First-principles data

We ran HSE06 on ZrCuAl (P$\bar{6}$2m) and found that its energy of formation is -0.45 eV per atom.

When Pb$_{2}$SnSiP$_{4}$ (I$\bar{4}$) is calculated with SOGGA11 (remark: doubtful: it relaxed to a cell whose proportions differ from the given one's by over 8%), the volume is 23.5 Å³ per atom.

When Ga$_{4}$AlInN$_{6}$ (Cmmm) (+0.8% [001] uniaxial strain) is calculated with HSE06, the lattice constant a is 4.283 Å, the lattice constant b is 12.69 Å, the lattice constant c is 4.320 Å, the density is 7.139 g/cm³, the mean distance to the nearest neighbour is 2.067 Å and the shortest distance from Ga to its first shell of neighbours is 1.993 Å.

When Lu$_{6}$In$_{2}$N (Fm$\bar{3}$m) is calculated with PET-OMat-S (machine-learned potential), the lowest optical phonon at the zone centre (negative if imaginary) is 43.65 cm⁻¹.

We ran PET-OMAD-S (machine-learned potential) on Mg$_{3}$Zn$_{4}$Si$_{2}$ (P$\bar{6}$2m) and found that its lowest optical phonon at the zone centre (negative if imaginary) is 90.20 cm⁻¹.

When Hg2Cd3Se5 (R3m) is calculated with PET-MAD-S 1.6 (machine-learned potential), the volume is 29.2 Å³ per atom.

We ran SevenNet-l3i5 (machine-learned potential) on K$_{2}$HgSnSe$_{4}$ (I$\bar{4}$2m) and found that its elastic constant C44 is 3.50 GPa, its Poisson's ratio (Hill average) is 0.326, its longitudinal speed of sound in a polycrystal is 2.306 km/s, its transverse speed of sound in a polycrystal is 1.172 km/s and its elastic Debye temperature is 125.4 K.

When Al$_{5}$B$_{2}$P$_{2}$As$_{5}$ (R3m) (biaxially strained by +2% in the (0001) plane) is calculated with r²SCAN, the theoretical smallest direct gap is 0.552 eV.